DFT results

Task: estimate the RPBE result for a cobalt-for-aluminum substitution in Al3Ti (I4/mmm) (D0_22-ordered, aluminum site at Wyckoff 2b) (remark: not checked against measurements).
Answer: formation energy relative to the most stable Co site in the extreme Al-rich limit, where a native defect has zero formation energy 2.05 eV, formation energy relative to the most stable Co site in the extreme Ti-rich limit, where a native defect has zero formation energy 0.38 eV and formation energy relative to the most stable Co site, at the midpoint of the chemical potential range 0.85 eV

Task: estimate the scalar-relativistic r²SCAN result for an isolated pair of neutral Rb and Y atoms (lowest electronic state found, positive if the Y end is positive).
Answer: permanent dipole moment (PDM) at R = 1.3 Å -0.22 D, permanent dipole moment (PDM) at R = 1.4 Å -0.11 D, permanent dipole moment (PDM) at R = 1.5 Å -0.19 D, permanent dipole moment (PDM) at R = 1.6 Å -0.84 D, permanent dipole moment (PDM) at R = 1.8 Å -1.65 D and permanent dipole moment (PDM) at R = 2 Å -2.76 D